Computed values

compound, symmetry, system, functional, remark, result, lab value
CrH2, I4/mmm, (213) surface, DFT (r2SCAN), -, work function 3.96 eV, -
tetragonal ScZr2NbFe8, P-4m2, (201) slab, r2SCAN+rVV10, -, surface energy 2.79 J/m², -
Zr(CO3)2, P21/c, -, "PET-MAD, harmonic, on a structure that the potential relaxed and DFT didn't", -, lowest optical phonon at Γ (negative if imaginary) by a learned potential 66 cm⁻¹; highest phonon at Γ without the LO shift by a learned potential 1563 cm⁻¹; lowest phonon among the waves that double the cell (negative if imaginary) by a learned potential 45 cm⁻¹; top of the phonon spectrum by a learned potential 1618 cm⁻¹, -
orthorhombic Ti2NiBe, Pmmn, -, DFT (r2SCAN), -, net moment 0.30 μB per atom, -
tetragonal Ti2TaVN6, P4mm, -, DFT (PBEsol), -, energy of formation -1.13 eV per atom, -
VCoAs, F-43m, -, DFT (r2SCAN), -, energy of formation -0.38 eV per atom, -
monoclinic TlIn3S5, C2/m, -, DFT (r2SCAN), -, computed band gap 2.13 eV, -
trigonal palladium metaarsenate (PdAs2O6), P-31m, -, DFT (r2SCAN), -, shear modulus 86 GPa; Young's modulus 220 GPa, -
orthorhombic Be2SiON2, Cmc21, -, DFT (r2SCAN), -, density 3.11 g/cm³; energy above competing phases 34 meV/atom; cohesive energy 6.01 eV/atom, -
hexagonal Cr2NiIr3, P-62m, "double counting: fixed, bands: pbesol, kelvin: 600", PBEsol+DMFT at 600 K with a fixed double counting, -, "magnetic ions' share of the states at the poorer edge of the gap by DMFT, taken as 0 if there is no gap or a wide band sets it 0.00 %", -
tetragonal TiVAl4, I41md, -, DFT (r2SCAN), -, energy of formation -0.35 eV per atom, -
orthorhombic ZnFeO2, Fdd2, -, r2SCAN+U, -, largest atomic moment 3.29 μB; magnetisation 0.00 T; lead of parallel spins over the best other order -69 meV per magnetic atom, -
rhombohedral LiMnP, R-3m, -, DFT (r2SCAN), -, largest atomic moment 3.88 μB; magnetisation 0.00 T; lead of parallel spins over the best other order -400 meV per magnetic atom, -
MgNb2Si, Cmcm, -, DFT (r2SCAN), -, net moment 0.00 μB per atom, -
triclinic La2TiWS6, P-1, -, r2SCAN+rVV10, -, energy of formation -1.83 eV per atom, -
tetragonal Mn2Cu, I4/mmm, -, DFT (r2SCAN), -, net moment 0.00 μB per atom, -
monoclinic YGaO3, C2/c, -, DFT (r2SCAN), -, computed least direct gap 4.20 eV, -
Cu5O4F, P6/mmm, -, DFT (r2SCAN), -, energy of formation -0.71 eV per atom, -
triclinic TiRu3O6, P-1, -, r2SCAN+U, -, largest atomic moment 0.91 μB; magnetisation 0.00 T; size of the spin polarisation at Fermi level 2 %, -
cubic magnesium selenide (MgSe), Fm-3m, -, DD-RSH-CAM with spin-orbit coupling, -, computed band gap 4.27 eV, "MgSe (zinc blende, F-43m): band gap 4.05 eV (300 K)"
VCo3Ni4, I4/mmm, -, DFT (r2SCAN), -, density 8.85 g/cm³; energy above competing phases 90 meV/atom; cohesive energy 4.72 eV/atom; states at Fermi level 0.67 per eV per atom, -
hexagonal TiVTe2, P63/mmc, -, r2SCAN+rVV10, -, "gain of a non-collinear order over the lowest collinear one 0.0 meV per magnetic atom; gain of a non-collinear order with the crystal held 5.5 meV per magnetic atom; gain of a non-coplanar order over the lowest flat or collinear one 0.0 meV per magnetic atom; gain of the lowest order found, collinear or not, over the try's own 0.0 meV per magnetic atom; net moment per magnetic atom with spins free to turn 0.00 μB; magnetisation with spins free to turn 0.00 T", -
triclinic Mg2Al4ZrTiN8, P1, -, DFT (r2SCAN), -, energy of formation -1.52 eV per atom, -
orthorhombic MgAlNbWN4, Pmma, (100) slab, DFT (r2SCAN), -, surface energy 2.85 J/m², -
rhombohedral Y6Co13Cu5, R-3m, -, DFT (r2SCAN), -, bulk modulus 122 GPa, -
tetragonal HfPd6Ga, P4/mmm, (110) slab, DFT (r2SCAN), -, surface energy 1.82 J/m², -
orthorhombic YBi2SbTe6, F222, -, r2SCAN+rVV10, -, computed band gap 0.29 eV, -
monoclinic TiTa2O7, P21/c, -, r2SCAN+rVV10, -, density 7.57 g/cm³; energy above competing phases 29 meV/atom; cohesive energy 7.33 eV/atom, -
rhombohedral Rb4MgTi4Te9, R3m, -, DFT (r2SCAN), -, energy of formation -1.01 eV per atom, -
hexagonal BePtSe3, P63/mmc, -, r2SCAN+rVV10, -, volume 21.6 Å³ per atom, -
Ni3PdPtCu3, P4mm, -, DFT-LDA, the magnetic order is undecided, net moment 0.00 μB per atom, -
rhombohedral SrMgZr2N4, R-3m, (01-15) slab, DFT (r2SCAN), -, surface energy 1.14 J/m², -